Simulation summary

We ran GGA-PBEsol on HfZrV4 in F-43m and found that its density of states within about 0.4 eV of the Fermi level is 1.809 states/eV per atom.